We ran DFT (PBEsol) on PdLiH (No. 123) and found that its computed energy gap is 0.00 eV.

When ScAlB2N4 (Pm) is calculated with HSE06 hybrid DFT, the computed energy gap is 3.58 eV.

We ran DFT (PBEsol) on MgHgSe2 (No. 26) and found that its computed energy gap is 0.68 eV.

We ran HSE06 hybrid DFT on InAgMg2S4 (No. 8) and found that its computed energy gap is 1.74 eV.